Calculated properties

| crystal | space group | system | theory | remark | electron affinity [eV] |
|---|---|---|---|---|---|
| NaGaAs(001) | C2/m | 14.2 Å film | GGA-PBEsol | - | 2.61 |
| ZrSnS4 | Cm | 2D sheet, 4 layers | r2SCAN+SOC | - | 6.23 |
| CaSn2Se3(010) | C2/m | 19.0 Å film | HSE06 hybrid DFT | - | 4.29 |
| FeGeOSe | Pca21 | sheet, 2 layers | BEEF-vdW | not the ground state; doubtful: the cells may differ in a second way, such as a distortion that only some of them made, so their differences needn't come from the stated change | 4.57 |
| Cd3S2Te(10-10) | P6_3mc | 7.4 Å film | r2SCAN+rVV10 | - | 4.12 |
| HRhS2 | Pmn2_1 | 2D sheet, 3 layers | r2SCAN+D3(BJ) | - | 4.92 |
| ZnIn4P4S(11-20) | R3m | 6.2 Å film | SCAN+rVV10 | - | 4.55 |
| stannite Cu2CdSiTe4 | I-42m | (100) surface, 9.1 Å film | GGA-PBEsol | doubtful: the cells may differ in a second way, such as a distortion that only some of them made, so their differences needn't come from the stated change | 4.54 |
| MgCuInTe3 | Cm | (010) surface, 8.9 Å film | GGA-PBEsol | - | 3.82 |
| SrSnS2 | Cm | (010) surface, 11.7 Å film | r2SCAN meta-GGA | - | 2.19 |
| SnZnTe2 | P63mc | sheet, 1 layer | HSE06+D3(BJ) | doubtful | 4.61 |
| N2S3Cl2 | - | As substituting for S (site 3 of 3) in a sheet, 1 in 15 | r2SCAN+D4 | doubtful | 4.83 |
| Zr2PdSe6(100) | C2/m | 9.9 Å film | GGA-PBEsol | - | 4.85 |
| CsAlH2(100) | Cmcm | 8.9 Å film | GGA-PBEsol | - | 2.26 |
| In2Al3P2As3(100) | C2 | 18.2 Å film | GGA-PBEsol | - | 3.74 |
| Ga2TeS | P6_3mc | 2D sheet, 1 layer | rSCAN | doubtful | 3.75 |